First-principles data

Crystal, Space group, Functional, Result
trigonal Ba3PaTi2O9, P-3m1, r²SCAN, principal EFG component Vzz at the Ti site -0.13 ×10²¹ V/m²; EFG asymmetry (Ti) 0.00; absolute value of the nuclear quadrupole coupling constant of titanium 0.749 MHz; position of the highest-frequency peak in the titanium NQR spectrum 0.160 MHz
YMgInCl6, P-31c, r²SCAN+rVV10, energy above the convex hull 34 meV/atom; cohesive energy (E_coh) 4.00 eV atom⁻¹; calculated density 2.81 g/cc
TlPaGeO5, C2/c, r²SCAN, number of 6s electrons per thallium atom in filled states 1.9; occupied Tl 6s band centre relative to the VBM -2.44 eV; number of 6p electrons per thallium atom in filled states 0.5; occupied Tl 6p band centre relative to the VBM -2.62 eV; number of 6d electrons per protactinium atom in filled states 1.6; occupied Pa 6d band centre relative to the VBM -3.75 eV
tetragonal Co2WAl, P4/mmm, r²SCAN, unscreened plasma frequency 4.58 eV; RMS Fermi velocity 5.76 ×10⁵ m/s; ρ0 × λ 14.6 ×10⁻¹⁶ Ω m²; minimum plasma frequency 3.87 eV; highest plasma frequency ωp in any direction 4.89 eV; ρλ product along the best axis 13.1 ×10⁻¹⁶ Ω m²